1. SrMgPt4Sn2 (space group R-3m): r²SCAN formation enthalpy -0.74 eV per atom
2. VHf2S2Se4 (space group Cm, No. 8), biaxial ε∥ = +2%, (001) plane: vdW-DF2 (remark: doubtful: the result may owe much to the strain of another method's geometry) density of states N(E) averaged over approximately EF ± 0.2 eV 0.499 states/eV per atom